When ZnTe (F-43m) with As on 3.12% of the Te sites (5.6×10²⁰ cm⁻³) (periodic array of neutral dopants, at the undoped r2SCAN+rVV10 lattice, no spin-orbit coupling) is calculated with LAK on r2SCAN geometries (remark: not checked against measurements), the Ω_cell × rms hole–dopant matrix element Mkk′ for k and k′ 0.52 Å⁻¹ apart at 0.21 eV from the band edge is 52 eV Å³. We ran LAK on r2SCAN geometries on Sn-doped GaN (P63mc, 2.78% of N sites substituted, 1.2×10²¹ cm⁻³) (neutral dopants in a periodic supercell, undoped r2SCAN lattice parameters, without SOC) (remark: not checked against measurements) and found that its Ω_cell × rms hole–dopant matrix element Mkk′ for k and k′ 0.61 Å⁻¹ apart at 0.17 eV from the band edge is 60 eV Å³. We ran r2SCAN meta-GGA on Ca-doped InSb (F-43m, 4.5×10²⁰ cm⁻³, 3.12% of In sites substituted) (periodic dopant array, charge state q = 0, cell fixed to the undoped r2SCAN+rVV10 lattice, no SOC) (remark: not checked against measurements) and found that its Ω_cell × rms hole–dopant matrix element Mkk′ for k and k′ 0.48 Å⁻¹ apart at 0.25 eV from the band edge is 53 eV Å³. We ran TASK on r2SCAN geometries on GaAlAs2:Cd (P-4m2, 12.5% of Al sites, [Cd] = 1.4×10²¹ cm⁻³) (ordered alloy supercell, periodic charge-neutral doping, pristine r2SCAN lattice constants, SOC not included) (remark: not checked against measurements) and found that its Ω_cell × rms hole–dopant matrix element Mkk′ for k and k′ 0.78 Å⁻¹ apart at 0.23 eV from the band edge is 120 eV Å³. We ran TASK on r2SCAN geometries on GaSb (F-43m) with Mg on 1.56% of the Ga sites (2.7×10²⁰ cm⁻³) (periodic array of neutral dopants, at the undoped r2SCAN+rVV10 lattice, no spin-orbit coupling) (remark: not checked against measurements) and found that its Ω_cell × rms hole–dopant matrix element Mkk′ for k and k′ 0.45 Å⁻¹ apart at 0.22 eV from the band edge is 40 eV Å³. When Si3Ge in the P-4m2 structure with 1.56% substitution of Ge by Ga (1.9×10²⁰ cm⁻³) (ordered alloy supercell, periodic charge-neutral doping, pristine r2SCAN lattice constants, SOC not included) is calculated with r2SCAN meta-GGA (remark: not checked against measurements), the Ω_cell × rms hole–dopant matrix element Mkk′ for k and k′ 0.40 Å⁻¹ apart at 0.08 eV from the band edge is 200 eV Å³. When BP (F-43m) with 3.12% of the B atoms replaced by Be (1.3×10²¹ cm⁻³) (neutral dopants in a periodic supercell, undoped r2SCAN lattice parameters, without SOC) is calculated with r2SCAN meta-GGA (remark: not checked against measurements), the Ω_cell × rms hole–dopant matrix element Mkk′ for k and k′ 0.69 Å⁻¹ apart at 0.43 eV from the band edge is 60 eV Å³. We ran TASK on r2SCAN geometries on InAlP2 (P-4m2) with Cd on 3.12% of the In sites (3.4×10²⁰ cm⁻³) (ordered alloy, periodic array of neutral dopants, at the undoped r2SCAN lattice, no spin-orbit coupling) (remark: not checked against measurements) and found that its Ω_cell × rms hole–dopant matrix element Mkk′ for k and k′ 0.48 Å⁻¹ apart at 0.17 eV from the band edge is 210 eV Å³. We ran TASK on r2SCAN geometries on Zn-doped GaSb (F-43m, 2.7×10²⁰ cm⁻³, 1.56% of Ga sites substituted) (periodic dopant array, charge state q = 0, cell fixed to the undoped r2SCAN+rVV10 lattice, no SOC) (remark: not checked against measurements) and found that its Ω_cell × rms hole–dopant matrix element Mkk′ for k and k′ 0.45 Å⁻¹ apart at 0.22 eV from the band edge is 46 eV Å³. When cubic BN (F-43m) with Si on 1.56% of the N sites (1.3×10²¹ cm⁻³) (periodic array of neutral dopants, at the undoped r2SCAN lattice, site symmetry 3m, no spin-orbit coupling) is calculated with TASK on r2SCAN geometries (remark: not checked against measurements; another form is close in energy, and other methods may prefer it), the Ω_cell × rms hole–dopant matrix element Mkk′ for k and k′ 0.75 Å⁻¹ apart at 0.30 eV from the band edge is 16 eV Å³.